Within optB88-vdW, In2CuCo3 in P3m1 (remark: doubtful: it includes the strain energy of another functional's geometry) is found to have a heat of formation of 0.46 eV per atom. PdCo4Mn in P2/m was studied in SevenNet-0 (machine-learned potential), where its heat of formation equals 0.02 eV per atom. Within HSE06, Pt8MoV in P4/m is found to have a heat of formation of -0.36 eV per atom. Pb5Se5Te in C2/m was studied in MS-PBEl (remark: doubtful: it includes the strain energy of another functional's geometry), where its heat of formation equals -0.30 eV per atom. Within RPA@r2SCAN, PdZrSc2 in P4/mmm is found to have a heat of formation of -0.43 eV per atom. ordered Sc2Se1.5Te1.5 in R-3m was studied in r2SCAN+D3(BJ), where its heat of formation equals -1.65 eV per atom. Within PBEsol, MgCd4S3Se2 in R3m is found to have a heat of formation of -0.76 eV per atom. carbon disulfide in Pbcn was studied in LDA, where its heat of formation equals 0.35 eV per atom. Within r2SCAN+D3(BJ), C6H18N8O6Te2 in P-1 is found to have a heat of formation of -0.48 eV per atom. Within WC, Rh3W in P63/mmc (remark: doubtful: it includes the strain energy of another functional's geometry) is found to have a heat of formation of -0.30 eV per atom. Al5Ir4 in P-1 was studied in r2SCAN, where its heat of formation equals -0.69 eV per atom. Within HSE06, PbCsGeO3F in P-6m2 is found to have a heat of formation of -1.58 eV per atom. YLa2O2 in I4/mmm was studied in HSE06, where its heat of formation equals -2.19 eV per atom. Within LDA, ordered La3Ga0.75Al0.25 in P4/mmm (remark: doubtful: it includes the strain energy of another functional's geometry) is found to have a heat of formation of -0.24 eV per atom. Within vdW-DF2, MnRh2Al in P4/mmm (remark: doubtful: it includes the strain energy of another functional's geometry) is found to have a heat of formation of -0.61 eV per atom. ordered CaNiSi0.75Ge0.25 in R3 was studied in HSE06, where its heat of formation equals -0.55 eV per atom.